First-principles data

Sc3Ti2N4 (space group P-3m1); r2SCAN, for the best-conducting or the mean polarisation (remark: above a zero of ε1 at 0.54 eV that is too damped to count); energy of the lowest plasmon for the best-conducting or the mean polarisation 2.46 eV
Ti4O3N (space group Pm-3m); r2SCAN, for the best-conducting or the mean polarisation; energy of the lowest plasmon for the best-conducting or the mean polarisation 4.22 eV
KAu3Sn3 (space group Pmmn); r2SCAN, for the best-conducting or the mean polarisation; energy of the lowest plasmon for the best-conducting or the mean polarisation 11.27 eV
TmFe5B2 (space group Immm); r2SCAN, for the best-conducting or the mean polarisation (remark: above a zero of ε1 at 0.88 eV that is too damped to count); energy of the lowest plasmon for the best-conducting or the mean polarisation 18.78 eV